First-principles data

An In atom (bonded to 5 O; 3.10 Å from the defect) at interstitial H (charge +1; as a hydroxyl; nearest metals Ga at 2.5 Å, In at 2.7 Å, Ga at 2.8 Å, In at 3.1 Å and Ga at 3.2 Å) in amorphous In-Ga-Zn oxide (In:Ga:Zn = 1:4:1) was studied in LAK on r²SCAN geometries (remark: such values missed their lab check, which had only other elements; a learned potential made the glass), where its ¹¹⁵In C_Q equals -201 MHz.